First-principles data

## tetragonal KBi4F13 [I-4], H_i
DD-RSH-CAM results
transition level above valence band (+1/-1): 6.23 eV
transition level below conduction band (+1/-1): 2.42 eV

## MgSnN2 [I-42d], Sb on Sn's site
r²SCAN with HSE06 band edges results
transition level above valence band (+1/0): 2.15 eV
transition level below conduction band (+1/0): 0.03 eV